DFT results

When C18H12N2O4Zn (P-1, No. 2) is calculated with r²SCAN+rVV10, the conduction-band effective mass is 14.00 m0.
We ran r²SCAN+rVV10 on Tl3LaY2Te6 (C2/m) and found that its conduction-band effective mass is 0.72 m0.
When BaAg2O4 (I41/a) is calculated with r²SCAN, the conduction-band effective mass is 9.70 m0.
When Hf2ZrAu4Sn4 (I-42m, No. 121) is calculated with r²SCAN, the conduction-band effective mass is 0.61 m0.
When famatinite (Cu3SbS4) is calculated with HSE06+SOC, the conduction-band effective mass is 0.31 m0.
We ran r²SCAN on RbKF3 (Imma) and found that its conduction-band effective mass is 5.70 m0.
We ran r²SCAN on Na4PbF6 (Cmcm, No. 63) and found that its conduction-band effective mass is 0.86 m0.
We ran r²SCAN+U on FeV3O8 (P-1) and found that its conduction-band effective mass is 25.00 m0.
When Sr2LuPaO6 (P2_1/c, No. 14) is calculated with r²SCAN, the conduction-band effective mass is 39.00 m0.
When Na3Cr2P3S12 (P21/c) is calculated with r²SCAN, the conduction-band effective mass is 13.00 m0.
We ran r²SCAN+rVV10 on As2Se2S (R3m) and found that its conduction-band effective mass is 0.21 m0.
When Pb2(CO3)F2 (Pbcn, No. 60) is calculated with r²SCAN, the conduction-band effective mass is 0.96 m0.
When KGdSiTe4 (P2_1, No. 4) is calculated with r²SCAN+rVV10, the conduction-band effective mass is 1.20 m0.
We ran r²SCAN on YTaO4 (P2_1/c, No. 14) and found that its conduction-band effective mass is 0.72 m0.
When Ag2VCl5 (Imm2, No. 44) is calculated with r²SCAN+U+rVV10, the conduction-band effective mass is 15.00 m0.
We ran r²SCAN+rVV10 on Rb2LiYbCl6 (Fm-3m) and found that its conduction-band effective mass is 30.00 m0.